Simulation summary

Task: estimate the PBEsol result for BiMn$_{2}$As (11$\bar{2}$0) in P$\bar{6}$m2, #187 (film thickness 5.7 Å).
Answer: avg. NN distance r$_{NN}$ 2.528 Å, slab thickness between the outermost nuclei 4.346 Å and minimum nearest-neighbour distance 2.447 Å

Task: estimate the PBEsol+D3 result for ordered SnSTe$_{0.75}$Se$_{0.25}$ in P3m1, #156.
Answer: ΔE$_{f}$ -0.33 eV per atom

Q: What does PBE give for a neutral O-site vacancy (V$_{\mathrm{O}}$) in ordered Mg$_{0.5}$Zn$_{0.5}$O in P$\bar{4}$m2, #115 (32-atom simulation cell)?
A: The average nearest-neighbor outward relaxation at the defect site is -0.088 Å and the largest displacement magnitude among host-lattice atoms is 0.234 Å.

Task: estimate the PBEsol result for WHfN$_{2}$ (11$\bar{2}$0) in P$\bar{6}$m2, #187 (film thickness 5.8 Å).
Answer: electronic density of states near the Fermi level (within about 0.2 eV) 0.652 states/eV per atom

Q: What does PBE+D3(BJ) give for Sn$_{3}$S$_{4}$TeSe in P3m1, #156?
A: The ΔE$_{f}$ is -0.41 eV per atom.

When undoped MgTe (β, wurtzite, P63mc) is measured, the band gap is 3.49 eV (direct).
Task: estimate the HSE06 result for substitutional Br on the Te site (Br$_{\mathrm{Te}}$) in wurtzite magnesium telluride (-0.5% (0001) epitaxial strain, dopant fraction 1/18).
Answer: calculated widest band gap in the vicinity of the Fermi level 2.591 eV, calculated gap between the highest occupied and lowest unoccupied levels 0.000 eV, total spin magnetic moment of the cell 1 μ_B and largest on-site spin moment 0.021 μ_B

Q: What does r²SCAN give for substitutional Sb on the Ge site (Sb$_{\mathrm{Ge}}$) (2-fold site) in ordered Sn$_{0.5}$Si$_{1.5}$GeC in Pmm2, #25 (+3% biaxial strain in the (001) plane (indexed on the ordered cell), 1 in 8) (remark: doubtful: it includes the strain energy of another functional's geometry)?
A: The substitutional energy is 0.01 eV.

Task: estimate the PBE result for substitutional Ga on the Zn site (Ga$_{\mathrm{Zn}}$) (next to 4 S) in ordered ZnS$_{0.8}$Se$_{0.2}$ in I$\bar{4}$, #82 (1 out of 15).
Answer: substitutional energy 1.50 eV

Task: estimate the rev-vdW-DF2 result for a sheet of WMoVS6 in Cm (2 layers).
Answer: electronic density of states near the Fermi level (within about 0.2 eV) 0.425 states/eV per atom

Task: estimate the PBE result for neutral N on the C site (N$_{\mathrm{C}}$) in Hf$_{4}$CN$_{3}$ in Pm$\bar{3}$m, #221 (32-atom host supercell, chemical potentials taken from the elemental phases).
Answer: E$_{f}$ -1.09 eV

Q: What does PBE give for a (100) slab of Al$_{2}$GaAs$_{3}$ (parent-cubic {110} orientation, thickness of about 8 Å, with replacement of the outermost arsenic by antimony)?
A: The calculated direct gap E$_{g}$,dir is 0.888 eV.

Task: estimate the PBE result for substitutional Cd on the In site (Cd$_{\mathrm{In}}$) in AlGaInP$_{3}$ in P3m1, #156 (+1% biaxial strain in the (0001) plane (indexed on the ordered cell), 1 in 4) (remark: doubtful: it includes the strain energy of another functional's geometry).
Answer: substitutional energy 0.87 eV

Q: What does LDA give for ordered InSb$_{0.75}$P$_{0.25}$ in P$\bar{4}$3m, #215?
A: The excess enthalpy over a mechanical mixture of F$\bar{4}$3m InP and F$\bar{4}$3m InSb is 31.81 meV atom⁻¹.

Experiment gives TiN (Fm-3m) a work function of 4.7 eV.
Q: What does PBEsol give for rock salt titanium(III) nitride (110) (film thickness 9.0 Å)?
A: The WF is 2.88 eV.

Task: estimate the PBE result for neutral interstitial B (B$_{\mathrm{i}}$) in TaScC$_{2}$ in R$\bar{3}$m, #166 (28-atom simulation cell).
Answer: electronic density of states near the Fermi level (within about 0.4 eV) 0.197 states/eV per atom

Q: What does MACE-MPA-0+D3(BJ) (machine-learned potential) give for ordered In$_{0.5}$Ga$_{0.5}$Se$_{0.5}$Te$_{0.5}$ in R3m, #160 (remark: without LO-TO splitting)?
A: The highest-frequency Γ mode without LO–TO splitting is 241 cm^-1.

Task: estimate the PBE result for SnGe$_{2}$ (11$\bar{2}$0) in P$\bar{3}$m1, #164 (film thickness: 4.3 Å, termination: H).
Answer: surface energy γ relative to the bulk crystal and gas-phase H$_{2}$ 0.350 J m⁻²

Q: What does HSE06 give for In$_{6}$PN$_{5}$ (10$\bar{1}$0) in P31m, #157 (film thickness 10.9 Å) (remark: doubtful: the step to a band edge, which was taken from another method's bands, may not hold here)?
A: The IP is 5.37 eV.

Task: estimate the r²SCAN result for substitutional Se on the Cl site (Se$_{\mathrm{Cl}}$) (next to 3 Ca and 3 Sr) in ordered Ba$_{0.5}$Sr$_{0.5}$CaNCl in R3m, #160 (1 out of 8).
Answer: total spin magnetic moment of the cell 1 μ_B and largest on-site spin moment 0.299 μ_B

Task: estimate the HSE06@PBE result for Al$_{3}$In$_{3}$SbP$_{2}$As$_{3}$ (10$\bar{1}$0) in P31m, #157 (film thickness 12.4 Å).
Answer: calculated direct gap E$_{g}$,dir 1.857 eV

Task: estimate the HSE06@PBE result for a 2D form of BiSbTe$_{3}$ in R3m, #160 (N = 3 layers) (remark: doubtful).
Answer: IP 4.85 eV

Q: What does PBE+D3(BJ) give for the neutral Mo self-interstitial (Mo$_{\mathrm{i}}$) in NbMoS$_{4}$ in P$\bar{6}$m2, #187 (24-atom simulation cell)?
A: The electronic density of states near the Fermi level (within about 0.4 eV) is 0.364 states/eV per atom.

Q: What does PBEsol give for ordered CuIn$_{0.5}$Ga$_{0.5}$O$_{2}$ in P2/m, #10?
A: The lattice parameter along the a axis is 5.450 Å, the unit-cell parameter b is 3.127 Å and the cell parameter along the c axis is 6.015 Å.

Q: What does PBEsol give for Fe$_{2}$Cr (10$\bar{1}$0) in P$\bar{3}$m1, #164 (film thickness 6.9 Å)?
A: The WF is 4.60 eV.